DFT results

- bare (111)-oriented iridium surface, C atom (bonded to 3 H and N; one of 4 alike) of intact adsorbed W(NtBu)2(NMe2)2, coverage 0.63 per nm²: RPBE ΔSCF on r²SCAN+rVV10 geometries (remark: its lab check passed, but had no case like this) C 1s BE (vs. EF, one-point calibration to experiment) 284.88 eV